Simulation summary

Si(100)-(2×1), with one H on each dimer atom, then modified (H replaced by I: 6.8 per nm²), recoil ejection of SiI from the surface, kick along the outward normal to the group SiI as a whole, which has 3 Si-Si bonds to the surface and whose Si lies 2.45 Å below the highest atom, 1.18 nm² cell at 0 K | r2SCAN molecular dynamics (remark: not checked against measurements) | residual outward Ek of escaped Si (est., E_recoil = 27.43 eV) 2.03 eV | outward translational energy of desorbed SiI (estimated, 28.98 eV recoil) 19.71 eV | outward translational energy of desorbed SiI (estimated, 32.33 eV recoil) 23.86 eV